Calculated properties

Compound & System & Functional & Remark & N$_{broken}$, slab bonds still broken between remaining atoms after relaxing & Number of bonds created between the surviving slab atoms after relaxation \\
\hline
bare anatase TiO2(101) & one impact of a neutral 25 eV Ar atom, θ = 0°, aim point 0.1 Å from the topmost Ti atom, impact parameters 1.58 Å to O at the top and 0.10 Å to Ti at 0.9 Å below the top, T = 0 K & r²SCAN molecular dynamics & not checked against measurements; one trajectory, not a mean & 3 & 3 \\